Computed values

| Formula | Symmetry | Case | Method | Remark | Result |
|---|---|---|---|---|---|
| an N vacancy near the interface of amorphous Al2O3 on amorphous Si3N4 | - | 0.2 Å into the amorphous Si3N4 from interface 2, at a site bonded to 2 Al + 2 Si | TASK | one site in one model; the defect moves or rebonds away from this site; includes a wider rearrangement of the stack; not converged with the cell's size; the same calculation in HSE06 missed its lab check | effective correlation energy U (charge +2) -1.90 eV |
| bulk InAs (F-43m) in which 1.56% of the arsenic sites are occupied by silicon (impurity density 2.8×10²⁰ cm⁻³) | - | neutral dopants in a periodic supercell, lattice constants fixed at the undoped r2SCAN+rVV10 values, without SOC | r2SCAN | not checked against measurements | Fermi level below the valence band edge 0.112 eV; Fermi level below the conduction band edge 0.230 eV |
| single Ag adatom on a freestanding 1T-SnS₂ monolayer | - | - | HSE06 | depends on the cell's size; such values missed their lab check | transition level above valence band (+1/0) 2.00 eV; transition level below conduction band (+1/0) 0.53 eV; transition level relative to the vacuum level (+1/0) -5.44 eV |
| additional molybdenum atom in the amorphous Nb₂O₅ matrix | - | averaged over cells with only the lowest-energy site of each counted | r²SCAN+rVV10 on r²SCAN geometries | not checked against measurements; a learned potential made the glass | transition level above valence band (+6/+5) 1.86 eV; transition level above valence band (+5/+1) 2.60 eV; transition level above valence band (+1/0) 2.89 eV |
| substitutional S on Ti sites at the (131) twin boundary of C54-TiSi₂ | - | substituting on the most open Ti site, one solute atom per 0.73 nm², with a the shortest axis and c the longest | r2SCAN | not checked against measurements | segregation energy from a substitutional site in bulk TiSi2 (negative if bound) -0.59 eV |
| cubic InPdLi₂ | F-43m | - | RPBE | not checked against measurements | Fermi surface area summed over both spins 32.3 Å⁻²; mean Fermi velocity 9.15 ×10⁵ m/s; density of states at the Fermi level 0.391 states/(eV atom) |
| dissociation of an isolated BaH₂ molecule into BaH and H⁻ upon capture of a free electron | - | - | ωB97M-V//ωB97X-D3(BJ) | not checked against measurements | thermochemical threshold energy at 0 K 1.78 eV |
| amorphous oxide with a metal composition of In:Ga:Zn = 4:1:1 | - | O atom (bonded to 4 In; 3.91 Å from the defect) at an O vacancy (charge 0; the missing O was bonded to 1 In and 2 Ga; nearest metals Ga at 1.4 Å, In at 1.9 Å, Ga at 2.0 Å, In at 3.5 Å and In at 3.6 Å) | r2SCAN | such values missed their lab check; a learned potential made the glass | quadrupole coupling C_Q of ¹⁷O -1.75 MHz; field-gradient asymmetry η 0.53 |
| ZrO2 | Pca21 | As on Zr's site | HSE06 | the host's gap may be too narrow; this method missed its lab check | transition level above valence band (+1/-1) 2.54 eV; transition level below conduction band (+1/-1) 2.99 eV |
| first transition state in the aqueous oxidation of the Si-Si bond of SiF3-SiH3 (a cluster model of silicon) by H2O2 | - | 3 further explicit waters, etchant at 1 mol/L, multistep oxidation; at this point: Si-O forms | B3LYP-D4/C-PCM | - | Si-Si distance (bond to the leaving group) 2.342 Å; magnitude of the imaginary frequency 110 cm-1; Si-O distance (forming bond) 2.265 Å; angle between the forming bond and the bond to the leaving group 83 degrees |
| cubic AlMo₃ | Pm-3n | free-standing 0.48 nm diameter [100] nanowire, wire stoichiometry Al₂Mo₄, 6 atoms in the 1D unit cell | PBEsol on rescaled r²SCAN geometries | this method missed its lab check on elements' work functions | work function 3.94 eV |
| one added water molecule (whole or as two hydroxyls) in amorphous In-Ga-Zn oxide (In:Ga:Zn = 1:3:2) | - | at a site beside a void where it rests at charge 0 as two hydroxyls, with O bonded to Ga at 1.89 Å, Zn at 2.00 Å, Zn at 2.28 Å, and O bonded to Ga at 1.94 Å, Zn at 1.99 Å | HSE06 (relaxed in HSE06) | a learned potential made the glass; not checked against measurements, and a related check on crystals missed; one site in one model | energy as two hydroxyls less that as the whole molecule -0.91 eV |